First-principles data

Calculations on Ta3AlC2 (P63/mmc) (at 600 K) with r²SCAN yield a median mean free path (MFP) of heat-conducting phonons of 43 nm, a κ-weighted median phonon speed of 2.3 km/s and a median lifetime of the phonons responsible for heat conduction of 20 ps.

With r²SCAN, we obtain for LiLa2RuO6 (P21/c) an average on-site force constant of Li of 50 N/m, an average on-site force constant of La of 168 N/m, an average on-site force constant of Ru of 580 N/m and an average on-site force constant of O of 170 N/m.